Calculated properties

bare Co(0001), Mo atom (bonded to O and 4 Cl, and to 2 Co of the surface) of intact adsorbed MoOCl4, coverage 1.19 per nm² by r2SCAN ΔSCF on r2SCAN+rVV10 geometries (remark: not checked against measurements; at best metastable, as a reacted form is lower; about the mean of a spin-split line; may include a change of magnetic state; less sure for a transition metal in a compound) -> Mo 3d5/2 CLS after adding the surface's pre-adsorption work function (ref. Mo bonded to O and 4 Cl in MoOCl4 gas) -6.55 eV, final-state (screening) part of the Mo 3d5/2 shift (relative to Mo bonded to O and 4 Cl in gaseous MoOCl4, after adding the adsorbate-free surface's work function) -3.72 eV
bare anatase TiO2(101), Mo atom (bonded to 6 C) of intact adsorbed Mo(CO)6, coverage 0.86 per nm² by HSE06 ΔSCF on r2SCAN+rVV10 geometries (remark: not checked against measurements; less sure for a transition metal in a compound) -> Mo 3d5/2 BE shift from Mo bonded to 6 C in gaseous hexacarbonylmolybdenum -0.19 eV